the gas-phase reaction Ag(nacnac) → Ag + nacnac (nacnac: N,N'-dimethyl-2,4-pentanediiminato) was studied in a collision-limit estimate on r2SCAN-D4//PBE0-D3(BJ) (remark: not checked against measurements), where its log10 of an upper bound on the high-pressure rate constant in s⁻¹ (200 °C) equals -4.9, its log10 of an upper bound on the high-pressure rate constant in s⁻¹ (300 °C) equals -0.9 and its log10 of an upper bound on the high-pressure rate constant in s⁻¹ (400 °C) equals 1.8.

Within r2SCAN-D4//ωB97X-D3(BJ), the gas-phase dissociative ionization e⁻ + ZnF(OH) → ZnF + OH⁺ + 2 e⁻ (remark: not checked against measurements) is found to have a thermochemical threshold energy at 0 K of 17.01 eV.

interstitial H near the interface of SiO2 on the polar faces of 4H-SiC (4.1 Å into the amorphous SiO2 from interface 2, the C face, (000-1), of 4H-SiC against SiO2, bonded to 1 O at charge +1, bonded to 1 Si at charge -1, Fermi level at the VBM of 4H-SiC, against H2 molecules) was studied in HSE06 hybrid DFT (remark: one site in one model; not checked against measurements), where its formation energy (charge +1) equals -0.75 eV, its formation energy (charge 0) equals 2.34 eV and its formation energy (charge -1) equals 4.50 eV.

Within r2SCAN+rVV10//rev-vdW-DF2, the reaction CH2N* → CH2* + N* on Si-terminated NbSi2(10-12) (remark: not checked against measurements; the surface itself rearranges) is found to have a reaction energy (each species adsorbed separately) of -0.59 eV.

Within harmonic transition-state theory on RPBE//rev-vdW-DF2, the reaction SiI3N(C(CH3)(NCH3))(CH3)* → SiI2N(C(CH3)(NCH3))(CH3)* + I* on Sc/Si-terminated ScSi(010) (axes c < a < b) (remark: the program warned about an electronic state; it probably has a faster way to split; no saddle, as the path falls straight to the products; a reactant or product has no intact minimum; further bonds break past the saddle) is found to have a log10 of the backward rate constant in s⁻¹ (300 °C, per site at unit coverages) of -1.6.

Within r2SCAN ΔSCF, C on Si's site next to interstitial Cl in diamond cubic Si (space group Fd-3m) (charge -1, atom: Cl with 1 Si at 2.04 Å and 1 C at 2.49 Å, part of the defect) (remark: such values missed their lab check, which had only other elements; one k-point can split like atoms by about 0.3 eV) is found to have a core-level Cl 2p binding-energy shift (relative to interstitial Cl at charge +1) of -1.91 eV, an initial-state part of the Cl 2p shift (relative to interstitial Cl at charge +1) of -1.99 eV and a final-state (screening) part of the Cl 2p shift (relative to interstitial Cl at charge +1) of 0.08 eV.

Within rev-vdW-DF2//r2SCAN+rVV10, HfCp2Me2 adsorbed on β-Si3N4(0001) with 6.0 F and 6.0 NH per nm² (coverage 0.67 per nm², reacted: split into HfC11H13F (with F from the surface, unbound) and CH3 (on Si), 1 Hf-C bond opened) (remark: not checked against measurements; other products may be lower) is found to have a reactive adsorption energy from the gas (negative if exothermic) of -1.41 eV.

Within r2SCAN with HSE06 band edges, substitutional P on the Si site in Si2CN4 (space group Aea2) (with chemical potentials relative to the elements of -1.09 eV for P and -2.98 eV for Si) (remark: the host itself is unstable; the chemical potentials are unsure; not checked against measurements) is found to have a formation energy with Fermi level at valence band top (charge +1) of -1.87 eV, a formation energy with Fermi level at valence band top (charge 0) of 2.52 eV, a formation energy with Fermi level at valence band top (charge -1) of 5.63 eV and a formation energy with Fermi level in mid gap of 1.01 eV.

SiHCl on Cu(111) was studied in optB88-vdW//rev-vdW-DF2 (remark: the same calculation in rev-vdW-DF2 missed its lab check), where its formation energy (against SiH4(g), HCl(g) and H2(g)) equals -1.08 eV.

Within harmonic transition-state theory on rev-vdW-DF2, CH3CO* → CH3C* + O* on Ni(111) (remark: this method missed its lab check on barriers) is found to have a log10 of the forward rate constant in s⁻¹ (200 °C) of 2.9, a log10 of the forward rate constant in s⁻¹ (300 °C) of 4.6, a log10 of the forward rate constant in s⁻¹ (400 °C) of 5.8 and a log10 of the backward rate constant in s⁻¹ (300 °C, per site at unit coverages) of 0.3.

The reaction BH3 → BH2* + H* (dissociative adsorption) on bare TiN film surface, (100) orientation (1.16 nm² cell) was studied in RPBE//r2SCAN+rVV10 (remark: r2SCAN+rVV10 missed its lab check on barriers), where its transition-state energy (relative to the separated reactants) equals -0.12 eV and its reverse barrier equals 0.39 eV.

N-doped 180° (010) domain wall (N on the O site) in the polar orthorhombic Pca2_1 phase of Hf0.5Zr0.5O2 (with the tetragonal pattern reversed and the polar layers in register, which is locally Pbca, cations ordered in planes that alternate along c, charge -1, defect at (0.25, 0.25, 0.25) of the non-polar parent's cell, 4-fold O site, one defect per 53 Å² of wall, wall moving with oxygen crossing the cation plane) was studied in r2SCAN+rVV10 (remark: not checked against measurements), where its barrier for the same area of wall without the defect equals 0.743 eV.

Within r2SCAN meta-GGA, Al4Ca (space group I4/mmm) (remark: not checked against measurements) is found to have a ballistic conductance per area (across the (001) plane) of 0.257 ×10¹⁵ S/m², a ballistic conductance per area (across the (100) plane) of 0.446 ×10¹⁵ S/m², a ballistic conductance per area (across the (110) plane) of 0.449 ×10¹⁵ S/m², a ballistic conductance per area (across the (101) plane) of 0.425 ×10¹⁵ S/m², a ballistic conductance per area (across the (111) plane) of 0.438 ×10¹⁵ S/m² and a ballistic conductance per area (mean over all planes) of 0.390 ×10¹⁵ S/m².

Within LAK on r2SCAN geometries, an O atom (bonded to 1 In, 2 Ga and 1 Zn; 3.70 Å from the defect) at an O vacancy (charge +2; the missing O was bonded to 2 In and 2 Zn; nearest metals Zn at 2.2 Å, In at 2.3 Å, In at 2.4 Å, Zn at 2.5 Å and Zn at 3.4 Å) in InGaZnO4 in the amorphous phase (remark: such values missed their lab check; a learned potential made the glass) is found to have a quadrupole coupling C_Q of ¹⁷O of 2.95 MHz.

Within binary-encounter-Bethe (BEB) theory on Hartree-Fock orbitals with an ωB97M-V threshold, gaseous TaHCl3 (name: trichlorohydridotantalum) (remark: not checked against measurements; Hartree-Fock's electronic state may differ from DFT's) is found to have an electron-impact ionization rate coefficient (Maxwellian electrons, kT = 2 eV) of 3.3e-16 m³/s, an electron-impact ionization rate coefficient (Maxwellian electrons, kT = 3 eV) of 2.5e-15 m³/s, an electron-impact ionization rate coefficient (Maxwellian electrons, kT = 5 eV) of 1.7e-14 m³/s and an electron-impact ionization rate coefficient (Maxwellian electrons, kT = 10 eV) of 9.3e-14 m³/s.

N on O's site in amorphous Ga2O3 (at an O site originally bonded to Ga at 1.86 Å, Ga at 1.86 Å, Ga at 1.91 Å, Fermi level at the conduction band minimum, against ½N2 and ½O2) was studied in DD-PBE0 (remark: a learned potential made the glass; not checked against measurements, and a related check on crystals missed; a single hole may be bound too weakly; one site in one model), where its formation energy (charge 0) equals 4.99 eV.